DFT results

[harmonic transition-state theory on optB88-vdW//rev-vdW-DF2] reaction Hf(N(CH3)2)2CpN* → Hf(N(CH3)2)CpN* + N(CH3)2* on Hf/N-terminated HfN(100) (remark: the same calculation in rev-vdW-DF2 missed its lab check on barriers): log10 of the forward rate constant in s⁻¹ (200 °C) = 9.5, log10 of the forward rate constant in s⁻¹ (300 °C) = 10.1, log10 of the forward rate constant in s⁻¹ (400 °C) = 10.6, log10 of the backward rate constant in s⁻¹ (300 °C, per site at unit coverages) = 5.4
[harmonic transition-state theory on optB88-vdW//rev-vdW-DF2] dissociation of adsorbed Al(CH3CH(CH2)CH3)2(Cp) into Al(CH3CH(CH2)CH3)2 and Cp, both adsorbed, on Al-terminated NiAl(100) (remark: the same calculation in rev-vdW-DF2 missed its lab check on barriers; a bond is so stretched that an adsorbate may be little more than its pieces; an adsorbate's ring lies on the surface, and has nearly left its metal; the barrier may be far too high, as the path may not begin at the reactant's lowest pose; the path may not begin at the reactant's pose): log10 of the forward rate constant in s⁻¹ (200 °C) = -0.5, log10 of the forward rate constant in s⁻¹ (300 °C) = 1.9, log10 of the forward rate constant in s⁻¹ (400 °C) = 3.5
[harmonic transition-state theory on r²SCAN+rVV10//rev-vdW-DF2] N2O* dissociation into NO* + N* on the Mo(110) surface at an acac coverage of 2.3 nm⁻², 1.75 nm² cell, acac: acetylacetonate (remark: the same calculation in rev-vdW-DF2 missed its lab check on clean surfaces' barriers; the layer rearranges into a higher form than its reference, and a lower one may exist; an adsorbed state may be short-lived; it may split as it lands; the layer has a lower arrangement that the search missed; the barrier may be too high, as the path starts above the reactants' lowest state): log10 of the forward rate constant in s⁻¹ (200 °C) = 4.2, log10 of the forward rate constant in s⁻¹ (300 °C) = 5.7, log10 of the forward rate constant in s⁻¹ (400 °C) = 6.8
[harmonic transition-state theory on optB88-vdW//rev-vdW-DF2] CH3CH(CH3)OH(ads) → CH3CH(CH2)OH(ads) + H(ads) on Ru(0001) with 1.3 nm⁻² of preadsorbed hexafluoroacetylacetonate, 1.59 nm² cell, hfac: hexafluoroacetylacetonate (remark: the same calculation in rev-vdW-DF2 missed its lab check on clean surfaces' barriers; may be too fast, as any rise to the separated fragments isn't counted): log10 of the forward rate constant in s⁻¹ (200 °C) = 5.8, log10 of the forward rate constant in s⁻¹ (300 °C) = 6.9, log10 of the forward rate constant in s⁻¹ (400 °C) = 7.7
[harmonic transition-state theory on rev-vdW-DF2] reaction Co(iPr-amd)2* → Co(iPr-amd)* + iPr-amd* on Si-terminated CoSi2(111) precovered with 4.0 CH3 per nm², 1.49 nm² cell, iPr-amd: N,N'-diisopropylacetamidinate (remark: this method missed its lab check on clean surfaces' barriers; the surface itself rearranges; the program warned about an electronic state; a lower path may have been missed; DFT didn't follow the whole path; may be too fast, as any rise to the separated fragments isn't counted): log10 of the forward rate constant in s⁻¹ (200 °C) = -9.5, log10 of the forward rate constant in s⁻¹ (300 °C) = -6.4, log10 of the forward rate constant in s⁻¹ (400 °C) = -4.2, log10 of the reaction probability per collision from the gas (300 °C, if the layer doesn't block it) = -14.7
[harmonic transition-state theory on optB88-vdW//rev-vdW-DF2] elementary step TaF5(ads) + H(ads) → TaF4(ads) + HF(ads) on Al-terminated Al3Ta(110) at a precoverage of 17.2 H nm⁻², 1.4 nm² cell (remark: the same calculation in rev-vdW-DF2 missed its lab check on clean surfaces' barriers; the surface itself rearranges; the barrier may be too high, as the path starts above the reactants' lowest state; the layer rearranges into a higher form than its reference, and a lower one may exist; the search may have missed a lower arrangement of the layer; may include a further rebuilding of the surface; only an estimate, as no saddle converged; may be too fast, as any rise to the separated fragments isn't counted): log10 of the forward rate constant in s⁻¹ (200 °C, per site at unit coverages) = -33.1, log10 of the forward rate constant in s⁻¹ (300 °C, per site at unit coverages) = -25.3, log10 of the forward rate constant in s⁻¹ (400 °C, per site at unit coverages) = -19.8
[harmonic transition-state theory on r²SCAN+rVV10//rev-vdW-DF2] the reaction Si2H6* → SiH3SiH2* + H* on Si-terminated tetragonal WSi2(112) precovered with 14.5 Si per nm², 1.24 nm² cell (remark: the same calculation in rev-vdW-DF2 missed its lab check on clean surfaces' barriers; the surface itself rearranges; the layer rearranges into a lower form than its reference; an adsorbed state may be short-lived; the search may have missed a lower arrangement of the layer): log10 of the forward rate constant in s⁻¹ (200 °C) = 8.0, log10 of the forward rate constant in s⁻¹ (300 °C) = 8.6, log10 of the forward rate constant in s⁻¹ (400 °C) = 9.1
[harmonic transition-state theory on RPBE//rev-vdW-DF2] reaction AlBr2I* → AlBr2* + I* on Al-terminated D023-ZrAl3(110) (remark: the saddle is mainly another motion than the bond's breaking): log10 of the forward rate constant in s⁻¹ (200 °C) = 12.0, log10 of the forward rate constant in s⁻¹ (300 °C) = 12.0, log10 of the forward rate constant in s⁻¹ (400 °C) = 12.1, log10 of the backward rate constant in s⁻¹ (300 °C, per site at unit coverages) = 9.5, log10 of the reaction probability per collision from the gas (300 °C) = 0.0
[harmonic transition-state theory on RPBE//rev-vdW-DF2] reaction Cu(hfac)(vtms)* → Cu(hfac)* + vtms* on Al-terminated θ-CuAl2(001) precovered with 1.6 hfac per nm², 1.83 nm² cell, hfac: hexafluoroacetylacetonate, vtms: vinyltrimethylsilane, SiC5H12 (remark: the surface itself rearranges; the layer rearranges into a higher form than its reference, and a lower one may exist; may be too fast, as any rise to the separated fragments isn't counted; further bonds break past the saddle; the reactant is unbound in this method, so this means little): log10 of the forward rate constant in s⁻¹ (200 °C) = 5.9, log10 of the forward rate constant in s⁻¹ (300 °C) = 7.3, log10 of the forward rate constant in s⁻¹ (400 °C) = 8.3
[harmonic transition-state theory on rev-vdW-DF2] the reaction SiHCl3* → SiCl3* + H* on Si-terminated MnP-type RhSi(011) (axes b < a < c) precovered with 7.6 Cl per nm², 1.58 nm² cell (remark: this method missed its lab check on clean surfaces' barriers; the layer rearranges into a higher form than its reference, and a lower one may exist; may be too fast, as any rise to the separated fragments isn't counted): log10 of the forward rate constant in s⁻¹ (200 °C) = 1.2, log10 of the forward rate constant in s⁻¹ (300 °C) = 2.9, log10 of the forward rate constant in s⁻¹ (400 °C) = 4.1, log10 of the reaction probability per collision from the gas (300 °C, if the layer doesn't block it) = -10.6
[harmonic transition-state theory on RPBE//rev-vdW-DF2] formation of adsorbed acetylacetone (Hacac) from Ir(acac)* and H* on iridium (211), leaving Ir*, Hacac: acetylacetone (enol), acac: acetylacetonate (remark: the saddle is only one stage's, and another may be higher; DFT didn't follow the whole path): log10 of the forward rate constant in s⁻¹ (200 °C, per site at unit coverages) = -3.0, log10 of the forward rate constant in s⁻¹ (300 °C, per site at unit coverages) = -0.1, log10 of the forward rate constant in s⁻¹ (400 °C, per site at unit coverages) = 1.8, log10 of the backward rate constant in s⁻¹ (300 °C, per site at unit coverages) = 5.2
[harmonic transition-state theory on r²SCAN+rVV10//rev-vdW-DF2] surface reaction Si3H8* → SiH3SiH2SiH2* + H* over NiSi(111) (Ni/Si termination) at an acac coverage of 1.9 per nm², 1.54 nm² cell, acac: acetylacetonate (remark: the same calculation in rev-vdW-DF2 missed its lab check on clean surfaces' barriers; an adsorbed state may be short-lived): log10 of the forward rate constant in s⁻¹ (200 °C) = 9.8, log10 of the forward rate constant in s⁻¹ (300 °C) = 10.3, log10 of the forward rate constant in s⁻¹ (400 °C) = 10.6
[harmonic transition-state theory on r²SCAN+rVV10//rev-vdW-DF2] reaction Si2Cl6* → 2 SiCl3* on Co/Si-terminated CoSi(100) precovered with 6.8 Cl per nm², 1.17 nm² cell (remark: the same calculation in rev-vdW-DF2 missed its lab check on clean surfaces' barriers; the energy of spin polarization is rev-vdW-DF2's; the layer rearranges into a higher form than its reference, and a lower one may exist; only an estimate, as no saddle converged; the slab's lower magnetic state isn't used; may be too fast, as any rise to the separated fragments isn't counted): log10 of the forward rate constant in s⁻¹ (200 °C) = -29.1, log10 of the forward rate constant in s⁻¹ (300 °C) = -22.0, log10 of the forward rate constant in s⁻¹ (400 °C) = -17.0, log10 of the reaction probability per collision from the gas (300 °C, if the layer doesn't block it) = -34.9
[harmonic transition-state theory on optB88-vdW//rev-vdW-DF2] reaction Al(CH3)3* → Al(CH3)2* + CH3* on Rh(111) precovered with 1.3 hfac per nm², 1.57 nm² cell, hfac: hexafluoroacetylacetonate (remark: the same calculation in rev-vdW-DF2 missed its lab check on clean surfaces' barriers; an adsorbed state may be short-lived; may be too fast, as any rise to the separated fragments isn't counted): log10 of the forward rate constant in s⁻¹ (200 °C) = 11.8, log10 of the forward rate constant in s⁻¹ (300 °C) = 11.9, log10 of the forward rate constant in s⁻¹ (400 °C) = 12.0
[harmonic transition-state theory on RPBE//rev-vdW-DF2] the reaction Ti(CH3)2Cp2* → Ti(CH2)(CH3)Cp2* + H* on Si-terminated C54-TiSi2(111) precovered with 13.2 H per nm², 1.82 nm² cell (remark: the surface itself rearranges; the layer rearranges into a lower form than its reference; the layer has a lower arrangement that the search missed; the barrier may be too high, as the path starts above the reactants' lowest state; counts from the reactant's rearranged layer; the top may be too high, as its layer is in a higher form than the reactant's; the search may have missed a lower arrangement of the layer; may include a further rebuilding of the surface; only an estimate, as no saddle converged; may be too fast, as any rise to the separated fragments isn't counted; the reactant is unbound in this method, so this means little): log10 of the forward rate constant in s⁻¹ (200 °C) = -10.1, log10 of the forward rate constant in s⁻¹ (300 °C) = -6.1, log10 of the forward rate constant in s⁻¹ (400 °C) = -3.4
[harmonic transition-state theory on r²SCAN+rVV10//rev-vdW-DF2] MoO(OH)Cl2* → MoO2Cl2* + H* on the Mo/Si-terminated (110) surface of tetragonal MoSi2 (remark: the same calculation in rev-vdW-DF2 missed its lab check on barriers): log10 of the forward rate constant in s⁻¹ (200 °C) = 3.9, log10 of the forward rate constant in s⁻¹ (300 °C) = 5.5, log10 of the forward rate constant in s⁻¹ (400 °C) = 6.6, log10 of the backward rate constant in s⁻¹ (300 °C, per site at unit coverages) = 4.8
[harmonic transition-state theory on RPBE//rev-vdW-DF2] CH3CHO* → CH3CO* + H* on Al/Cu-terminated η2-CuAl(001) (axes b < c < a): log10 of the forward rate constant in s⁻¹ (200 °C) = 6.8, log10 of the forward rate constant in s⁻¹ (300 °C) = 7.8, log10 of the forward rate constant in s⁻¹ (400 °C) = 8.6, log10 of the backward rate constant in s⁻¹ (300 °C, per site at unit coverages) = 9.8, log10 of the reaction probability per collision from the gas (300 °C) = -0.2
[harmonic transition-state theory on rev-vdW-DF2] surface reaction OOH_ads → O2_ads + H_ads on single-crystal Pt(111) (remark: this method missed its lab check on barriers): log10 of the forward rate constant in s⁻¹ (200 °C) = 8.5, log10 of the forward rate constant in s⁻¹ (300 °C) = 9.2, log10 of the forward rate constant in s⁻¹ (400 °C) = 9.6, log10 of the backward rate constant in s⁻¹ (300 °C, per site at unit coverages) = 8.3
[harmonic transition-state theory on RPBE//rev-vdW-DF2] the reaction Ti(N(CH3)2)2(NH3)(Cp)* → Ti(N(CH3)2)(NH3)(Cp)* + N(CH3)2* on N/Ti-terminated TiN(100) (remark: the barrier may be too low, as DFT didn't follow the whole path): log10 of the forward rate constant in s⁻¹ (200 °C) = 3.8, log10 of the forward rate constant in s⁻¹ (300 °C) = 5.2, log10 of the forward rate constant in s⁻¹ (400 °C) = 6.2, log10 of the backward rate constant in s⁻¹ (300 °C, per site at unit coverages) = 1.2
[harmonic transition-state theory on r²SCAN+rVV10//rev-vdW-DF2] the reaction SiH3Cl* → SiH2Cl* + H* on Si-terminated NbSi2(10-12) precovered with 7.8 CH3 per nm², 1.53 nm² cell (remark: the same calculation in rev-vdW-DF2 missed its lab check on clean surfaces' barriers; the surface itself rearranges; the layer rearranges into a higher form than its reference, and a lower one may exist; may include a further rebuilding of the surface): log10 of the forward rate constant in s⁻¹ (200 °C) = 12.8, log10 of the forward rate constant in s⁻¹ (300 °C) = 12.9, log10 of the forward rate constant in s⁻¹ (400 °C) = 13.0, log10 of the backward rate constant in s⁻¹ (300 °C, per site at unit coverages) = 8.7
[harmonic transition-state theory on optB88-vdW//rev-vdW-DF2] SiFI2* → SiFI* + I* on Si/Ti-terminated Ti5Si3(0001) (remark: the same calculation in rev-vdW-DF2 missed its lab check on barriers; the program warned about an electronic state; the barrier may be far too high, as the path may not begin at the reactant's lowest pose): log10 of the forward rate constant in s⁻¹ (200 °C) = 5.4, log10 of the forward rate constant in s⁻¹ (300 °C) = 6.7, log10 of the forward rate constant in s⁻¹ (400 °C) = 7.6, log10 of the backward rate constant in s⁻¹ (300 °C, per site at unit coverages) = -5.6
[harmonic transition-state theory on rev-vdW-DF2] RuCl(CO)3(ads) → RuCl(CO)2(ads) + CO(ads) on mixed-terminated (Al/Ru) RuAl(110) (remark: this method missed its lab check on barriers): log10 of the forward rate constant in s⁻¹ (200 °C) = 11.8, log10 of the forward rate constant in s⁻¹ (300 °C) = 12.0, log10 of the forward rate constant in s⁻¹ (400 °C) = 12.2, log10 of the backward rate constant in s⁻¹ (300 °C, per site at unit coverages) = 10.0
[harmonic transition-state theory on RPBE//rev-vdW-DF2] formation of TiCl3* and CH3* from Ti(CH3)Cl3* on the Al-terminated (110) face of Al3Ti precoated with aluminum at 17.1 at./nm², 1.4 nm² cell (remark: the path may rise further; only an estimate, as no saddle converged; may be too fast, as any rise to the separated fragments isn't counted; the reactant is unbound in this method, so this means little): log10 of the forward rate constant in s⁻¹ (200 °C) = 9.0, log10 of the forward rate constant in s⁻¹ (300 °C) = 9.5, log10 of the forward rate constant in s⁻¹ (400 °C) = 9.9
[harmonic transition-state theory on rev-vdW-DF2] reaction TiCpCl3* → TiCpCl2* + Cl* on Al-terminated γ-TiAl(110) precovered with 3.7 CH3CH(CH2)CH3 per nm², 1.37 nm² cell (remark: this method missed its lab check on clean surfaces' barriers; the surface itself rearranges; the barrier may be too high, as the path starts above the reactants' lowest state; the layer rearranges into a higher form than its reference, and a lower one may exist; may include a further rebuilding of the surface; may be too fast, as any rise to the separated fragments isn't counted): log10 of the forward rate constant in s⁻¹ (200 °C) = 4.9, log10 of the forward rate constant in s⁻¹ (300 °C) = 6.3, log10 of the forward rate constant in s⁻¹ (400 °C) = 7.3
[harmonic transition-state theory on r²SCAN+rVV10//rev-vdW-DF2] the reaction MoOI2* → MoOI* + I* on Si-terminated Mo5Si3(110) (remark: the same calculation in rev-vdW-DF2 missed its lab check on barriers; the barrier may be too low, as DFT didn't follow the whole path): log10 of the forward rate constant in s⁻¹ (200 °C) = 0.4, log10 of the forward rate constant in s⁻¹ (300 °C) = 2.7, log10 of the forward rate constant in s⁻¹ (400 °C) = 4.3, log10 of the backward rate constant in s⁻¹ (300 °C, per site at unit coverages) = 1.6
[harmonic transition-state theory on RPBE//rev-vdW-DF2] the reaction MoCp2* + H* → Mo(Cp)* + CpH* on Si-terminated Mo3Si(110) (remark: an adsorbate's ring lies on the surface, and has nearly left its metal; the saddle is only one stage's, and another may be higher; DFT didn't follow the whole path): log10 of the forward rate constant in s⁻¹ (200 °C, per site at unit coverages) = 10.2, log10 of the forward rate constant in s⁻¹ (300 °C, per site at unit coverages) = 10.8, log10 of the forward rate constant in s⁻¹ (400 °C, per site at unit coverages) = 11.2
[harmonic transition-state theory on rev-vdW-DF2] the reaction cyclo[C(CHCH2)CHCHCHCH]* → cyclo[C(CCH2)CHCHCHCH]* + H* on Ru/Si-terminated CsCl-type RuSi(110) precovered with 14.4 Si per nm², 0.97 nm² cell (remark: this method missed its lab check on clean surfaces' barriers; the surface itself rearranges; the layer rearranges into a higher form than its reference, and a lower one may exist; the barrier may be too high, as the path starts above the reactants' lowest state): log10 of the forward rate constant in s⁻¹ (200 °C) = -2.5, log10 of the forward rate constant in s⁻¹ (300 °C) = 0.3, log10 of the forward rate constant in s⁻¹ (400 °C) = 2.3
[harmonic transition-state theory on optB88-vdW//rev-vdW-DF2] reaction Al(CH3)3* → Al(CH3)2* + CH3* on Al/Rh-terminated RhAl(110) precovered with 7.9 CH3 per nm², 1.01 nm² cell (remark: the same calculation in rev-vdW-DF2 missed its lab check on clean surfaces' barriers; an adsorbed state may be short-lived; the barrier may be too high, as the path starts above the reactants' lowest state): log10 of the forward rate constant in s⁻¹ (200 °C) = -10.3, log10 of the forward rate constant in s⁻¹ (300 °C) = -6.9, log10 of the forward rate constant in s⁻¹ (400 °C) = -4.5
[harmonic transition-state theory on RPBE//rev-vdW-DF2] reaction H2* → 2 H* on Ni-terminated δ-Ni2Si(100) (axes b < a < c) precovered with 5.7 SiCl per nm², 1.05 nm² cell: log10 of the forward rate constant in s⁻¹ (200 °C) = 11.3, log10 of the forward rate constant in s⁻¹ (300 °C) = 11.6, log10 of the forward rate constant in s⁻¹ (400 °C) = 11.8, log10 of the backward rate constant in s⁻¹ (300 °C, per site at unit coverages) = 10.8, log10 of the reaction probability per collision from the gas (300 °C, if the layer doesn't block it) = -3.2
[harmonic transition-state theory on optB88-vdW//rev-vdW-DF2] the reaction AlH(iPr-amd)* → Al(iPr-amd)* + H* on Co(0001), iPr-amd: N,N'-diisopropylacetamidinate (remark: the same calculation in rev-vdW-DF2 missed its lab check on barriers): log10 of the forward rate constant in s⁻¹ (200 °C) = 9.8, log10 of the forward rate constant in s⁻¹ (300 °C) = 10.3, log10 of the forward rate constant in s⁻¹ (400 °C) = 10.7
[harmonic transition-state theory on optB88-vdW//rev-vdW-DF2] reaction Ta(N(CH3)2)5(NH)* + H* → Ta(N(CH3)2)4(NH)* + HN(CH3)2* on N-terminated ε-TaN(10-11) (remark: the same calculation in rev-vdW-DF2 missed its lab check on barriers): log10 of the forward rate constant in s⁻¹ (200 °C, per site at unit coverages) = -6.0, log10 of the forward rate constant in s⁻¹ (300 °C, per site at unit coverages) = -2.5, log10 of the forward rate constant in s⁻¹ (400 °C, per site at unit coverages) = -0.1, log10 of the backward rate constant in s⁻¹ (300 °C, per site at unit coverages) = -20.5